First-principles data

formula; system; functional; remark; result
fluorinated monoclinic HfO2(-111) surface at a F coverage of 18.3 nm⁻²; ligand transfer F* + SiCl3(CH3) → Cl* + SiFCl2(CH3), which hands Cl to a top Hf atom (originally bonded to 5 F and 3 O), 1.31 nm² supercell; r2SCAN+rVV10; "the starting site has a lower form; the surface is metastable, as it has a lower form"; "chlorine-hafnium distance in the transition-state geometry, for the bond that forms 2.71 angstrom; silicon-fluorine distance in the transition-state geometry, for the bond that forms 1.81 angstrom; silicon-chlorine distance in the transition-state geometry, for the bond that breaks 2.37 angstrom; fluorine-hafnium distance in the transition-state geometry, for the bond that breaks 2.11 angstrom; lower bound on the imaginary frequency of the transition state 58 1/cm"
Ga2O3 (amorphous); "Ga atom (neighbours O at 1.87, 1.88, 1.89 and 2.28 Å; H at 1.69 Å; nearest metal Ga at 2.83 Å; 1.69 Å from the defect) at an O vacancy holding one H (charge 0; as H on metal; the missing O was bonded to 3 Ga; nearest metals Ga at 1.7 Å, Ga at 2.0 Å, Ga at 2.2 Å, Ga at 3.0 Å and Ga at 3.4 Å)"; LAK on r2SCAN geometries; "a learned potential made the glass; this form is never the stable one in HSE06"; "s-channel spin population in the atom's projector augmented-wave sphere 0.037 electrons; p spin population ρp inside the atom's PAW sphere 0.038 electrons; d-projected spin population within the atomic PAW sphere 0.008 electrons"